DFT results

Si_Zr–Cl_O in baddeleyite (ZrO₂) was studied in PBE0, where its E(+1/-1) - E_VBM equals 5.25 eV. Within r2SCAN meta-GGA, a random solid solution of MgGeₓSi₁₋ₓAs₂ (x = 0.25) [I4̄2d, tetragonal] is found to have an average germanium–arsenic nearest-neighbour (NN) separation of 2.43 angstrom and an average silicon–arsenic nearest-neighbour (NN) separation of 2.36 angstrom. Within r2SCAN+rVV10 with HSE06 band edges, Cr on Mg's site in Mg2HgCdSe4 [I-42m] is found to have a photoluminescence linewidth at room temperature for recombination of a conduction-band electron with the defect in charge state +1 of 0.34 eV. the alpha-MoSi₂(001) surface (top layer Si, then Mo) was studied in r2SCAN meta-GGA, where its perpendicular relaxation of the outermost silicon atoms away from the slab's central plane equals -0.10 angstrom.